DFT results

Fe$_{5}$B$_{6}$ (Cmmm)
functional: DFT (r2SCAN)
maximum local magnetic moment: 1.90 Bohr magnetons
volume magnetization μ$_{0M}$: 1.22 T
unsigned degree of spin polarisation at E$_{F}$: 44 %
energetic preference for ferromagnetism over the lowest-lying alternative ordering: 7 meV per magnetic atom

TeSe (P4/nmm), wavelength: 633, thickness: 10
functional: DFT (r2SCAN)
CIELAB a*: 21
colour coordinate b*: -14
CIELAB chroma C*$_{ab}$: 25
solar absorptance of a flat surface: 31 %
light transmittance τ$_{v}$ of a layer of thickness 10 nm under daylight illumination: 40 %
hyperbolic bandwidth: 1.44 eV

Ba$_{2}$RuC$_{18}$H$_{18}$Cl$_{6}$ (P-1)
functional: r²SCAN+rVV10
formation energy from the elements: -0.49 eV atom⁻¹

KSr$_{2}$Ca$_{2}$Pt$_{4}$Zn$_{2}$P$_{6}$ (P-3m1)
functional: DFT (r2SCAN)
V/N: 21.2 A^3/atom

TaNiPt2 (I4/mmm)
functional: DFT (r2SCAN)
compression modulus: 276 GPa

VOs$_{3}$B$_{8}$ (P6$_{3}$/mmc)
functional: DFT (r2SCAN)
electrical resistivity due to phonon scattering at 300 K in the direction of highest conductivity, calculated with r²SCAN: 5.13 uOhm cm
resistivity anisotropy ρ$_{max}$/ρ$_{min}$ (r2SCAN): 5.90
r2SCAN electron-phonon resistivity at 77 K in the Ziman approximation: 0.95 uOhm cm
phonon-limited (1/ρ)(dρ/dT) at T = 300 K: 0.453 % per K
Drude momentum relaxation time at T = 300 K calculated with r²SCAN: 22.5 fs
r2SCAN plasma frequency: 4.36 eV

Bi$_{2}$Fe$_{4}$O$_{9}$ (Pbam)
functional: r²SCAN+U
shear modulus of elasticity: 45 GPa
modulus of elasticity: 116 GPa

CeHf$_{7}$O$_{16}$ (P1)
functional: DFT (r2SCAN)
density: 9.92 g/cm³
signed distance to the hull of all other phases (positive above): 44 meV/atom
energy of cohesion: 7.66 eV atom⁻¹